Calculated properties

Formula, Symmetry, Case, Theory, Remark, Highest phonon wavenumber at q = 0 (without LO–TO splitting) [cm⁻¹]
Si7Sn, P-43m, "+1% biaxial strain in the (001) plane, other dimensions held", DFT (PBE), without LO-TO splitting, 460
InGaPSb, P3m1, -, PBE+D3(BJ), without LO-TO splitting, 330
KLaO2, R-3m, on the lattice of KGdO2, r2SCAN meta-GGA, without LO-TO splitting, 473
In2NP, Pmc21, -, DFT (PBEsol), without LO-TO splitting, 513
CdSb4Zn, F222, -, r2SCAN meta-GGA, without LO-TO splitting, 177
Al4CuRu, P4/nmm, +1% biaxial strain in the (001) plane, PET-OMat-S (machine-learned potential), without LO-TO splitting, 314
Cu2GaInO4, P-3m1, -, MACE-MPA-0 (machine-learned potential), without LO-TO splitting, 658
Ge2O6Sn, C222, -, MACE-MPA-0+D3(BJ) (machine-learned potential), without LO-TO splitting, 925